Simulation summary

With r²SCAN, we obtain for monoclinic aluminum indium nitride (AlInN₂) (space group Cm) (under biaxial strain of +0.75% in the (001) plane) a distance from indium to the furthest atom in its first coordination sphere of 2.188 angstrom. Calculations on orthorhombic Cu1 In5 S4 Se4 (space group Cmm2) (ε_[010] = -4.5%, uniaxial) with r²SCAN yield a distance from indium to the furthest atom in its first coordination sphere of 2.640 angstrom and a ⟨ε⊥⟩ of 1.080 %. Calculations on Sc5InN6 (space group C2/m) (+0.5% biaxial strain in the (001) plane) with GGA-PBE yield a distance from indium to the furthest atom in its first coordination sphere of 2.341 angstrom and a (001) out-of-plane strain of -0.330 %. Calculations on InGaN2 (space group Pmc21) (-1% uniaxial strain along [001]) with GGA-PBE yield a distance from indium to the furthest atom in its first coordination sphere of 2.183 angstrom. Calculations on orthorhombic As2 In4 P1 Sb1 (space group Amm2) (ε_[010] = +1.6%, uniaxial) with GGA-PBE yield a distance from indium to the furthest atom in its first coordination sphere of 2.827 angstrom and a ⟨ε⊥⟩ of -0.436 %. Calculations on orthorhombic B3 In1 N3 Sb1 (space group Pmm2) (at a pressure of 2 GPa) with PBE+D3(BJ) yield a distance from indium to the furthest atom in its first coordination sphere of 2.248 angstrom and a volume strain εV of -10.27 %. With GGA-PBEsol, we obtain for Au10InBi (space group C2) (-1.5% biaxial strain in the (100) plane) a distance from indium to the furthest atom in its first coordination sphere of 2.997 angstrom and a (100) out-of-plane strain of 1.903 %. With GGA-PBEsol, we obtain for monoclinic scandium indium gallium nitride (ScIn₄GaN₆) (space group C2/m) (under biaxial strain of -0.8% in the (001) plane) a distance from indium to the furthest atom in its first coordination sphere of 2.350 angstrom and a (001) out-of-plane strain of 0.793 %. Calculations on monoclinic indium gallium phosphide (In₃GaP₄) (space group Cm) (ε_[001] = +1%, uniaxial) with r²SCAN yield a distance from indium to the furthest atom in its first coordination sphere of 2.590 angstrom and a ⟨ε⊥⟩ of -0.248 %. With GGA-PBEsol, we obtain for monoclinic As2 In8 P3 Sb3 (space group Pm) (under biaxial strain of -3% in the (100) plane) a distance from indium to the furthest atom in its first coordination sphere of 2.775 angstrom and a (100) out-of-plane strain of 1.969 %. With GGA-PBE, we obtain for orthorhombic intermetallic In₇Ga (space group Cmmm) (ε_[100] = -0.75%, uniaxial) a distance from indium to the furthest atom in its first coordination sphere of 3.442 angstrom and a ⟨ε⊥⟩ of 0.208 %. With GGA-PBE, we obtain for monoclinic yttrium scandium indium nitride (YSc₂InN₄) (space group P2/m) (ε_[001] = +0.5%, uniaxial) a distance from indium to the furthest atom in its first coordination sphere of 2.436 angstrom and a ⟨ε⊥⟩ of -0.108 %. With GGA-PBEsol, we obtain for orthorhombic intermetallic In₂GaBi₃ (space group C222) a distance from indium to the furthest atom in its first coordination sphere of 3.818 angstrom. Calculations on monoclinic scandium aluminum indium nitride (Sc₆AlInN₈) (space group P2/m) (ε_[010] = -1%, uniaxial) with GGA-PBE yield a distance from indium to the furthest atom in its first coordination sphere of 2.285 angstrom and a ⟨ε⊥⟩ of 0.207 %. Calculations on Cd3In (space group Immm) (+0.8% uniaxial strain along [100]) with GGA-PBEsol yield a distance from indium to the furthest atom in its first coordination sphere of 3.231 angstrom and a ⟨ε⊥⟩ of -0.226 %. Calculations on monoclinic scandium indium nitride (Sc₃InN₄) (space group C2/m) (under biaxial strain of -1% in the (001) plane) with GGA-PBEsol yield a distance from indium to the furthest atom in its first coordination sphere of 2.334 angstrom and a (001) out-of-plane strain of 0.653 %. Calculations on monoclinic As2 In4 N1 P1 (space group Cm) (under biaxial strain of +1% in the (001) plane) with GGA-PBE yield a distance from indium to the furthest atom in its first coordination sphere of 2.745 angstrom and a (001) out-of-plane strain of -1.013 %. With GGA-PBEsol, we obtain for monoclinic Al3 As5 In3 P1 (space group Cm) (ε_[001] = -3%, uniaxial) a distance from indium to the furthest atom in its first coordination sphere of 2.633 angstrom and a ⟨ε⊥⟩ of 0.816 %. Calculations on orthorhombic In2 N1 P1 (space group Pmc2₁) (ε_[100] = +2%, uniaxial) with GGA-PBEsol yield a distance from indium to the furthest atom in its first coordination sphere of 2.235 angstrom and a ⟨ε⊥⟩ of -0.592 %. With r²SCAN, we obtain for orthorhombic indium sulfide (InS) (space group Pnnm) a distance from indium to the furthest atom in its first coordination sphere of 2.800 angstrom. Calculations on orthorhombic scandium indium nitride (Sc₄InN₅) (space group Immm) with GGA-PBE yield a distance from indium to the furthest atom in its first coordination sphere of 2.347 angstrom. With GGA-PBE, we obtain for monoclinic scandium copper indium oxide (ScCu₂InO₄) (space group P2/m) (under biaxial strain of -0.5% in the (001) plane) a distance from indium to the furthest atom in its first coordination sphere of 2.227 angstrom and a (001) out-of-plane strain of 0.304 %. With GGA-PBE, we obtain for triclinic scandium aluminum indium nitride (Sc₂AlIn₃N₆) (space group P1) (at a pressure of 5 GPa) a distance from indium to the furthest atom in its first coordination sphere of 2.195 angstrom and a volume strain εV of -3.353 %. Calculations on monoclinic intermetallic Mg₂HgIn₂Pb (space group Pm) (under biaxial strain of -2% in the (010) plane) with GGA-PBEsol yield a distance from indium to the furthest atom in its first coordination sphere of 3.645 angstrom and a (010) out-of-plane strain of 2.087 %. Calculations on Sr2Cu3InO7 (space group Pmmm) with GGA-PBE yield a distance from indium to the furthest atom in its first coordination sphere of 2.361 angstrom. With GGA-PBEsol, we obtain for In2SbCl (space group Pmn21) (-1% uniaxial strain along [010]) a distance from indium to the furthest atom in its first coordination sphere of 3.199 angstrom and a ⟨ε⊥⟩ of 0.269 %. Calculations on orthorhombic scandium indium nitride (ScIn₂N₃) (space group Cmc2₁) (ε_[001] = -1%, uniaxial) with r²SCAN yield a distance from indium to the furthest atom in its first coordination sphere of 2.177 angstrom and a ⟨ε⊥⟩ of 0.322 %. Calculations on orthorhombic intermetallic InSn (space group Cmme) with GGA-PBE yield a distance from indium to the furthest atom in its first coordination sphere of 3.531 angstrom. With GGA-PBEsol, we obtain for orthorhombic In1 Sb1 Se1 Te2 (space group Imm2) a distance from indium to the furthest atom in its first coordination sphere of 3.165 angstrom. With GGA-PBEsol, we obtain for orthorhombic As1 B1 In1 P1 (space group Pmn2₁) (under biaxial strain of -2.4% in the (001) plane) a distance from indium to the furthest atom in its first coordination sphere of 2.600 angstrom and a (001) out-of-plane strain of 1.973 %. With GGA-PBE, we obtain for orthorhombic yttrium scandium indium nitride (YSc₂In₂N₅) (space group Imm2) (ε_[100] = +1%, uniaxial) a distance from indium to the furthest atom in its first coordination sphere of 2.466 angstrom and a ⟨ε⊥⟩ of -0.221 %. With GGA-PBEsol, we obtain for monoclinic indium gallium aluminum oxide (InGa₂AlO₆) (space group Cm) (under biaxial strain of +1.5% in the (001) plane) a distance from indium to the furthest atom in its first coordination sphere of 2.227 angstrom and a (001) out-of-plane strain of -0.916 %.